DFT results

Q: What does DD-r²SCANH give for tetragonal NaIn₃P₂Te₂ [P-4m2] (lattice fixed to that of NaIn₃P₂Se₂)?
A: The calculated band gap is 1.92 eV.

Task: estimate the DFT (PBEsol) result for trigonal RuCoNiAl₃ [P3m1].
Answer: calculated band gap 0.00 eV

Q: What does r²SCAN+D3(BJ) give for orthorhombic CuZnCl₃ [Cmc2₁]?
A: The calculated band gap is 1.76 eV.

Q: What does DFT-LDA give for Cd2Mg5Se7 [R3m]?
A: The calculated band gap is 1.39 eV.

Q: What does GLLB-SC give for BaSr2Pb3SeS5 [Cm]?
A: The calculated band gap is 3.18 eV.

Q: What does DFT (PBEsol) give for SrLa2Ga3 [P4/mmm]?
A: The calculated band gap is 0.00 eV.

Task: estimate the HSE06 hybrid DFT result for tetragonal AgLaCoAl₂ [P4/mmm].
Answer: calculated band gap 0.00 eV

Q: What does HSE06 hybrid DFT give for tetragonal Ta₅Rh [P4/mmm] (+2% (001) biaxial strain, out-of-plane dimension fixed)?
A: The calculated band gap is 0.00 eV.

Q: What does TASK give for monoclinic Sn₆SeTe₅ [C2/m] (lattice fixed to that of Pb₆SeTe₅)?
A: The calculated band gap is 0.54 eV.

Q: What does AM05 give for KMg4P3 [P4/mmm]?
A: The calculated band gap is 1.22 eV.

Q: What does r2SCAN meta-GGA give for rhombohedral ordered MgS₀.₄Se₀.₄Te₀.₂ [R3m]?
A: The calculated band gap is 2.02 eV.

Q: What does r2SCAN meta-GGA give for tetragonal Nb₂Ni₃RhAl₆ [I4mm]?
A: The calculated band gap is 0.00 eV.